Calculated properties

## reaction Ir(CH3CH(CH2)CH3)(CO)3* → Ir(CH3C(CH2)CH3)(CO)3* + H* on Al/Ir-terminated IrAl(110)
harmonic transition-state theory on r2SCAN+rVV10//rev-vdW-DF2 results
remark: the same calculation in rev-vdW-DF2 missed its lab check on barriers; further bonds break past the saddle
log₁₀ of the forward rate constant kf (s⁻¹) at 200 °C: 6.7
log₁₀ of the forward rate constant kf (s⁻¹) at 300 °C: 7.8
log₁₀ of the forward rate constant kf (s⁻¹) at 400 °C: 8.7
log₁₀(k_−1/s⁻¹), reverse step, per site with θ = 1 for each reacting adsorbate, T = 300 °C: 4.5

## CF3C(O)CO(ads) → CC(CF3)O(ads) + O(ads) on the Rh(211) surface
harmonic transition-state theory on RPBE//rev-vdW-DF2 results
log₁₀ of the forward rate constant kf (s⁻¹) at 200 °C: 3.1
log₁₀ of the forward rate constant kf (s⁻¹) at 300 °C: 4.8
log₁₀ of the forward rate constant kf (s⁻¹) at 400 °C: 6.0
log₁₀(k_−1/s⁻¹), reverse step, per site with θ = 1 for each reacting adsorbate, T = 300 °C: 1.2

## reaction TaH2Cp2* → TaHCp2* + H* on Si-terminated TaSi2(10-12)
harmonic transition-state theory on RPBE//rev-vdW-DF2 results
remark: the barrier may be too low, as DFT didn't follow the whole path; the barrier may be far too high, as the path may not begin at the reactant's lowest pose
log₁₀ of the forward rate constant kf (s⁻¹) at 200 °C: 5.1
log₁₀ of the forward rate constant kf (s⁻¹) at 300 °C: 6.6
log₁₀ of the forward rate constant kf (s⁻¹) at 400 °C: 7.6
log₁₀(k_−1/s⁻¹), reverse step, per site with θ = 1 for each reacting adsorbate, T = 300 °C: 7.6

## Al(CH3)2Cl* + TiI4* → Al(CH3)2ClI* + TiI3* on Al3Ti(110) (Al termination)
harmonic transition-state theory on optB88-vdW//rev-vdW-DF2 results
remark: the same calculation in rev-vdW-DF2 missed its lab check on barriers; an adsorbate has partly split; close to its periodic image, so may depend on the cell's size; only an estimate, as no saddle converged
common logarithm of the rate constant of the forward reaction in s⁻¹ per site, at 200 °C and unit coverages: 9.6
common logarithm of the rate constant of the forward reaction in s⁻¹ per site, at 300 °C and unit coverages: 10.0
common logarithm of the rate constant of the forward reaction in s⁻¹ per site, at 400 °C and unit coverages: 10.3

## acetylacetonate dissociation into CH3C(O)CHC(CH2)O and H on the Ni/Si-terminated (111) surface of NiSi, acac: acetylacetonate
harmonic transition-state theory on RPBE//rev-vdW-DF2 results
log₁₀ of the forward rate constant kf (s⁻¹) at 200 °C: 5.0
log₁₀ of the forward rate constant kf (s⁻¹) at 300 °C: 6.3
log₁₀ of the forward rate constant kf (s⁻¹) at 400 °C: 7.2
log₁₀(k_−1/s⁻¹), reverse step, per site with θ = 1 for each reacting adsorbate, T = 300 °C: 4.9

## surface dissociation step CH3N(CH3)CHCH2* + * → CH3N(CH3)CCH2* + H* on Al/Ni-terminated NiAl(110)
harmonic transition-state theory on r2SCAN+rVV10//rev-vdW-DF2 results
remark: the same calculation in rev-vdW-DF2 missed its lab check on barriers
log₁₀ of the forward rate constant kf (s⁻¹) at 200 °C: 4.2
log₁₀ of the forward rate constant kf (s⁻¹) at 300 °C: 5.8
log₁₀ of the forward rate constant kf (s⁻¹) at 400 °C: 7.0
log₁₀(k_−1/s⁻¹), reverse step, per site with θ = 1 for each reacting adsorbate, T = 300 °C: 4.4
reactive sticking coefficient at 300 °C (log10): -3.0

## the reaction CHNH* → CNH* + H* on Si-terminated tetragonal MoSi2(112)
harmonic transition-state theory on RPBE//rev-vdW-DF2 results
log₁₀ of the forward rate constant kf (s⁻¹) at 200 °C: 2.7
log₁₀ of the forward rate constant kf (s⁻¹) at 300 °C: 4.5
log₁₀ of the forward rate constant kf (s⁻¹) at 400 °C: 5.8
log₁₀(k_−1/s⁻¹), reverse step, per site with θ = 1 for each reacting adsorbate, T = 300 °C: 3.9

## splitting of chemisorbed HCl into chlorine and hydrogen adatoms on Ir(111) pre-covered by chlorine at 6.8 atoms/nm², in-plane cell area 1.03 nm²
harmonic transition-state theory on RPBE//rev-vdW-DF2 results
remark: an adsorbed state may be short-lived
log₁₀ of the forward rate constant kf (s⁻¹) at 200 °C: 8.4
log₁₀ of the forward rate constant kf (s⁻¹) at 300 °C: 9.0
log₁₀ of the forward rate constant kf (s⁻¹) at 400 °C: 9.5

## the reaction CH2CHC* → CHCHC* + H* on Ru/Si-terminated CsCl-type RuSi(110)
harmonic transition-state theory on r2SCAN+rVV10//rev-vdW-DF2 results
remark: the same calculation in rev-vdW-DF2 missed its lab check on barriers
log₁₀ of the forward rate constant kf (s⁻¹) at 200 °C: -1.3
log₁₀ of the forward rate constant kf (s⁻¹) at 300 °C: 1.2
log₁₀ of the forward rate constant kf (s⁻¹) at 400 °C: 3.0
log₁₀(k_−1/s⁻¹), reverse step, per site with θ = 1 for each reacting adsorbate, T = 300 °C: 3.3

## splitting of chemisorbed SiH2Cl into adsorbed SiH2 and a chlorine adatom on Si-terminated Mo5Si3(110)
harmonic transition-state theory on RPBE//rev-vdW-DF2 results
log₁₀ of the forward rate constant kf (s⁻¹) at 200 °C: 3.4
log₁₀ of the forward rate constant kf (s⁻¹) at 300 °C: 5.1
log₁₀ of the forward rate constant kf (s⁻¹) at 400 °C: 6.3
log₁₀(k_−1/s⁻¹), reverse step, per site with θ = 1 for each reacting adsorbate, T = 300 °C: 5.1

## the reaction RhCl3* → RhCl2* + Cl* on Si-terminated MnP-type RhSi(011) (axes b < a < c)
harmonic transition-state theory on rev-vdW-DF2 results
remark: this method missed its lab check on barriers; the barrier may be too low, as DFT didn't follow the whole path; it probably has a faster way to split
log₁₀ of the forward rate constant kf (s⁻¹) at 200 °C: 8.8
log₁₀ of the forward rate constant kf (s⁻¹) at 300 °C: 9.6
log₁₀ of the forward rate constant kf (s⁻¹) at 400 °C: 10.1
log₁₀(k_−1/s⁻¹), reverse step, per site with θ = 1 for each reacting adsorbate, T = 300 °C: 1.9
reactive sticking coefficient at 300 °C (log10): 0.0

## the reaction Mo(CH2CHCH2)Cp(CO)2* → Mo(CH2CHCH2)(CO)2* + (Cp)* on Mo(110) precovered with 2.9 CH2CHCH2 per nm², 1.75 nm² cell
harmonic transition-state theory on RPBE//rev-vdW-DF2 results
remark: the layer rearranges into a higher form than its reference, and a lower one may exist; an adsorbed state may be short-lived; the search may have missed a lower arrangement of the layer; a lower path may have been missed; only an estimate, as no saddle converged; may be too fast, as any rise to the separated fragments isn't counted; DFT didn't follow the whole path; the reactant is unbound in this method, so this means little
log₁₀ of the forward rate constant kf (s⁻¹) at 200 °C: -7.8
log₁₀ of the forward rate constant kf (s⁻¹) at 300 °C: -3.8
log₁₀ of the forward rate constant kf (s⁻¹) at 400 °C: -1.0